DFT results

RhAl (space group Pm3̄m, cubic), randomly distributed substitutional Rh on Al sites, 24% of Al sites, equivalent to 11.8 per 100 total lattice sites by PBEsol (remark: a cell changed shape, which a film might not allow) -> density 9.17 g cm⁻³, (V − V_perfect)/V_perfect at equal number of lattice sites (uncertainty ≥ 0.5 pp) 2.0 %
La-doped polar orthorhombic Hf₀.₅Zr₀.₅O₂ (Pca2₁) with La on 6.25% of cation sites and charge-compensating vacancies on 1.56% of O sites, (111)-oriented film at 0% biaxial strain, single Hf₁₅Zr₁₅La₂O₆₃ special quasirandom structure by r2SCAN+rVV10 -> density 8.092 g cm⁻³, effective frequency of the polar lattice vibrations 295 1/cm
ZrO₂ in the tetragonal P42/nmc structure with Y replacing 12.5% of the cations, charge-balanced by vacancies on 3.12% of the O sites, coherent with the (111) plane of the polar phase at +2% biaxial strain, in its own most stable orientation, one SQS supercell (Zr₂₈Y₄O₆₂) by r2SCAN+rVV10 (remark: the tetragonal cell is distorted, and is tetragonal only on average) -> density 5.822 g cm⁻³, effective frequency of the polar lattice vibrations 209 1/cm
monoclinic (P21/c) HfO2 with uncompensated vacancies on 3.12% of the O sites, clamped to the polar phase's (111) plane at -2% biaxial strain, in its own lowest orientation, Hf32O62 cell by r2SCAN+rVV10 (remark: the monoclinic phase is strongly distorted) -> density 10.234 g cm⁻³, effective frequency of the polar lattice vibrations 310 1/cm
wurtzite-structure GaN with 8.33% of its cation sites occupied by Lu, (0001)-oriented film at +3% biaxial strain, single Ga₄₄Lu₄N₄₈ special quasirandom structure by r2SCAN+rVV10 -> density 6.312 g cm⁻³, effective polar phonon frequency perpendicular to c 499 1/cm, ω_eff,∥ of the polar phonons (∥ c) 476 1/cm
tantalum- and nitrogen-doped tetragonal Hf₀.₅Zr₀.₅O₂ (space group P42/nmc) with Ta on 3.12% of the cation sites and N on 1.56% of the anion sites, relaxed lattice parameters and positions (zero stress), one Zr₁₆Hf₁₅TaO₆₃N SQS, no configurational averaging by r2SCAN+rVV10 -> density 8.325 g cm⁻³, effective frequency of the polar lattice vibrations 171 1/cm
O-deficient, Er-doped monoclinic ZrO₂ (P21/c), 18.8% of cation sites holding Er and 4.69% of O sites empty for charge neutrality, relaxed lattice parameters and positions (zero stress), one Zr₂₆Er₆O₆₁ SQS, no configurational averaging by r2SCAN+rVV10 -> density 6.292 g cm⁻³, effective frequency of the polar lattice vibrations 337 1/cm
WSi2 (space group I4/mmm), randomly placed interstitial N atoms, 12.2 per 100 lattice sites by PBEsol (remark: a cell changed shape, which a film might not allow) -> density 9.38 g cm⁻³, (V − V_perfect)/V_perfect at equal number of lattice sites (uncertainty ≥ 0.5 pp) 8.3 %
solid Sn(C5H11)2Cl2 (C5H11 has SMILES [CH2-]CCCC), molecular crystal, space group P212121, 4 formula units per primitive cell, an ordered model of a disordered crystal by rev-vdW-DF2 -> density 1.590 g cm⁻³, smallest lattice constant 6.522 angstrom, second-smallest lattice parameter, median(a, b, c) 8.714 angstrom, greatest of the three unit-cell edge lengths 24.389 angstrom
ZrO₂:Y (Pca2₁, Y on 6.25% of cation sites, 1.56% of O sites vacant for charge balance), dopants filling adjacent (010) cation planes in turn, no applied stress or strain, modeled with a Zr₃₀Y₂O₆₃ cell by r2SCAN+rVV10 -> density 5.943 g cm⁻³, effective frequency of the polar lattice vibrations 295 1/cm
wurtzite Al0.75Sc0.25N with B on 8.33% of the cation sites, (0001) film at -2% biaxial strain, one quasi-random Al32Sc12B4N48 cell by r2SCAN+rVV10 -> density 3.395 g cm⁻³, effective polar phonon frequency perpendicular to c 610 1/cm, ω_eff,∥ of the polar phonons (∥ c) 569 1/cm
vanadium-doped monoclinic ZrO₂, S.G. P21/c, cation-site fractions 12.5% V and 3.12% compensating vacancies, relaxed lattice parameters and positions (zero stress), one Zr₂₇V₄O₆₄ SQS, no configurational averaging by r2SCAN+rVV10 -> density 5.507 g cm⁻³, effective frequency of the polar lattice vibrations 339 1/cm
polar orthorhombic HfO₂ with Si substituting for 6.25% of the cations, (111)-oriented film at 0% biaxial strain, single Hf₃₀Si₂O₆₄ special quasirandom structure by r2SCAN+rVV10 -> density 10.139 g cm⁻³, effective frequency of the polar lattice vibrations 293 1/cm
amorphous Pd78Cu6Si16, without spin by RPBE on rescaled r2SCAN cells (remark: not checked against measurements; a learned potential made the glass) -> density 9.82 g cm⁻³
solid AsI3, molecular crystal, space group R-3, 2 formula units per primitive cell by rev-vdW-DF2 (remark: the crystal's bond lengths may be wrong, to judge by measurements) -> density 5.036 g cm⁻³, lattice constant a 7.164 Å, lattice constant c 20.282 Å
Co (space group P63/mmc), randomly placed interstitial H atoms, 6.2 per 100 lattice sites, begun with parallel moments by PBEsol -> density 9.39 g cm⁻³, (V − V_perfect)/V_perfect at equal number of lattice sites (uncertainty ≥ 0.5 pp) 1.3 %
solid Ni(C8H17N4)2 (C8H17N4 has SMILES CN(C)N=CC=N[N-]C(C)(C)C), molecular crystal, space group P-1, 2 formula units per primitive cell by rev-vdW-DF2 -> density 1.324 g cm⁻³
wurtzite Al0.67Sc0.33N with Lu on 12.5% of the cation sites, stress-free, one quasi-random Al26Sc16Lu6N48 cell by r2SCAN+rVV10 -> density 4.485 g cm⁻³, effective polar phonon frequency perpendicular to c 583 1/cm, ω_eff,∥ of the polar phonons (∥ c) 440 1/cm
Be-doped polar orthorhombic HfO₂ (Pca2₁) with Be on 3.12% of cation sites and charge-compensating vacancies on 1.56% of O sites, (111)-oriented film at +2% biaxial strain, single Hf₃₁BeO₆₃ special quasirandom structure by r2SCAN+rVV10 -> density 10.035 g cm⁻³, effective frequency of the polar lattice vibrations 287 1/cm
polar orthorhombic (Pca21) HfO2 with Gd on 6.25% of the cation sites and compensating vacancies on 1.56% of the O sites, (001) film at 0% biaxial strain, one quasi-random Hf30Gd2O63 cell by r2SCAN+rVV10 -> density 10.324 g cm⁻³, effective frequency of the polar lattice vibrations 303 1/cm
solid C4H11ClGe (SMILES [CH3][Ge]([CH3])([CH3])[CH2]Cl), molecular crystal, space group Pna21, 4 formula units per primitive cell, hypothetical packing copied from the Si analogue by rev-vdW-DF2 -> density 1.517 g cm⁻³, smallest lattice constant 6.313 angstrom, second-smallest lattice parameter, median(a, b, c) 8.404 angstrom, greatest of the three unit-cell edge lengths 13.803 angstrom, lowest optical phonon frequency at Γ 24 1/cm
polar o-ZrO₂ co-doped with cation-site La (3.12%) and anion-site Cl (1.56%), relaxed lattice parameters and positions (zero stress), one Zr₃₁LaO₆₃Cl SQS, no configurational averaging by r2SCAN+rVV10 -> density 6.021 g cm⁻³, effective frequency of the polar lattice vibrations 297 1/cm
Zn/Si co-substituted wurtzite AlN with cation-site fractions of 16.7% Zn and 16.7% Si, relaxed lattice parameters and positions (zero stress), one Al₃₂Zn₈Si₈N₄₈ SQS, no configurational averaging by r2SCAN+rVV10 -> density 3.803 g cm⁻³, effective polar phonon frequency perpendicular to c 639 1/cm, ω_eff,∥ of the polar phonons (∥ c) 603 1/cm
O-deficient, In-doped monoclinic ZrO₂ (P21/c), 6.25% of cation sites holding In and 1.56% of O sites empty for charge neutrality, coherent with the (001) plane of the polar phase at 0% biaxial strain, in its own most stable orientation, one SQS supercell (Zr₃₀In₂O₆₃) by r2SCAN+rVV10 -> density 5.904 g cm⁻³, effective frequency of the polar lattice vibrations 347 1/cm